Simulation summary

DFT (LDA) gives orthorhombic AgMo (Cmmm, No. 65) a density of states within about 0.2 eV of the Fermi energy of 0.669 states/eV per atom and a Fermi-surface average of vF of 5.764 10⁵ m/s. DFT-PBE gives B19 WIr (Pmma) a density of states within about 0.2 eV of the Fermi energy of 0.607 states/eV per atom. DFT (LDA) gives monoclinic Se (elemental selenium) (C2/m, No. 12) (at p = 1 GPa) (remark: doubtful) a density of states within about 0.2 eV of the Fermi energy of 0.160 states/eV per atom. revPBE predicts that Co3Pt2Ni3 (Pm) has a density of states within about 0.2 eV of the Fermi energy of 1.111 states/eV per atom, a spin polarization P close to the Fermi level of -70.68 % and a largest single-site spin moment (m_max) of 1.823 μB. DFT (LDA) predicts that GeSb2Se4 (R-3m) (remark: doubtful) has a density of states within about 0.2 eV of the Fermi energy of 0.299 states/eV per atom. DFT (r2SCAN) gives rhombohedral PtCo3Si4 (R3, No. 146) (applied [11-20]–[0001] shear of +3.38%) a density of states within about 0.2 eV of the Fermi energy of 0.416 states/eV per atom. DFT (LDA) predicts that monoclinic TiZr3Si4 (Pm, No. 6) has a density of states within about 0.2 eV of the Fermi energy of 0.297 states/eV per atom. BLYP predicts that rhombohedral Co3Cr (R-3m, No. 166) has a density of states within about 0.2 eV of the Fermi energy of 1.422 states/eV per atom, a Fermi-surface average of vF of 2.659 10⁵ m/s, a spin polarization P close to the Fermi level of -30.06 % and a largest single-site spin moment (m_max) of 1.681 μB. DFT-PBEsol predicts that PtNi3Si4 (R3) (-1.5% biaxial strain in the (0001) plane) has a density of states within about 0.2 eV of the Fermi energy of 0.390 states/eV per atom, an elastic strain energy of 3.340 meV atom⁻¹ and a ⟨σ∥⟩ (tension positive) of -3.011 GPa. PBE+D3(BJ) predicts that rock-salt lanthanum monosulphide (Fm-3m, No. 225) has a density of states within about 0.2 eV of the Fermi energy of 0.548 states/eV per atom and a Fermi-surface average of vF of 7.218 10⁵ m/s. DFT-PBEsol predicts that cubic SnCe3 (Pm-3m, No. 221) has a density of states within about 0.2 eV of the Fermi energy of 3.014 states/eV per atom, a Fermi-surface average of vF of 1.438 10⁵ m/s, a spin polarization P close to the Fermi level of 35.10 % and a largest single-site spin moment (m_max) of 0.557 μB. rev-vdW-DF2 gives trigonal GaBNP (P3m1, No. 156) (in the unit cell of AlBNP) a density of states within about 0.2 eV of the Fermi energy of 0.209 states/eV per atom. revPBE gives orthorhombic PbSn2Si5 (Cmm2, No. 35) a density of states within about 0.2 eV of the Fermi energy of 0.068 states/eV per atom. rVV10 predicts that hexagonal NbCrSe4 (P-6m2, No. 187) (remark: doubtful) has a density of states within about 0.2 eV of the Fermi energy of 0.522 states/eV per atom, a modulus of rigidity (Hill average) of 22.66 GPa, an E_VRH of 58.48 GPa, a C11 of 137.3 GPa, a C12 of 46.08 GPa and a C13 of 15.01 GPa. LAK gives TaMo4 (R-3m) a density of states within about 0.2 eV of the Fermi energy of 0.752 states/eV per atom. DFT-PBE predicts that monoclinic Sn2Zn3Pt3 (Pm, No. 6) (under uniaxial strain of +0.8% in the [010] direction) has a density of states within about 0.2 eV of the Fermi energy of 0.418 states/eV per atom, an elastic strain energy of 0.165 meV atom⁻¹ and an axial stress under uniaxial loading (tensile positive) of 0.339 GPa.